Simulation summary

rhombohedral LaNiRh2 in R-3m was studied in r²SCAN, where its mean Bader charge (La) equals 1.42 e, its mean Bader charge (Ni) equals -0.14 e and its mean Bader charge (Rh) equals -0.64 e.
orthorhombic CaPtGaSn in Cmc2_1 was studied in r²SCAN, where its mean Bader charge (Ca) equals 1.39 e, its mean Bader charge (Pt) equals -1.55 e, its mean Bader charge (Ga) equals 0.14 e and its mean Bader charge (Sn) equals 0.02 e.
tetragonal Cu2PdGeSe4 in I-42m was studied in r²SCAN, where its mean Bader charge (Cu) equals 0.46 e, its mean Bader charge (Pd) equals 0.14 e, its mean Bader charge (Ge) equals 0.92 e and its mean Bader charge (Se) equals -0.50 e.
triclinic MgSb2H4F16 in P-1 was studied in r²SCAN+rVV10, where its mean Bader charge (Mg) equals 1.81 e, its mean Bader charge (Sb) equals 3.42 e, its mean Bader charge (H) equals 0.77 e and its mean Bader charge (F) equals -0.73 e.
Within r²SCAN, tetragonal NbNi15Cu4 in P4/mmm is found to have a mean Bader charge (Nb) of 1.28 e, a mean Bader charge (Ni) of -0.10 e and a mean Bader charge (Cu) of 0.04 e.
hexagonal DyIrIn in P-62m was studied in r²SCAN, where its mean Bader charge (Dy) equals 1.60 e, its mean Bader charge (Ir) equals -1.79 e and its mean Bader charge (In) equals 0.19 e.
orthorhombic KNd2CuS4 in Cmcm was studied in r²SCAN, where its mean Bader charge (K) equals 0.84 e, its mean Bader charge (Nd) equals 1.94 e, its mean Bader charge (Cu) equals 0.44 e and its mean Bader charge (S) equals -1.29 e.
Within r²SCAN+rVV10, tetragonal Sr2Y4Sb3N2 in I4/mmm is found to have a mean Bader charge (Sr) of 1.40 e, a mean Bader charge (Y) of 1.74 e, a mean Bader charge (Sb) of -1.97 e and a mean Bader charge (N) of -1.94 e.